| Formula | Space group | Case | Theory | DOS within ~0.4 eV of EF [states/eV per atom] |
|---|---|---|---|---|
| BaCaZn2Sn2 | P-3m1 | - | OFR2 | 0.232 |
| Y6In2CO | Fm-3m | S substituting for O, 1 in 4 | PBEsol | 0.401 |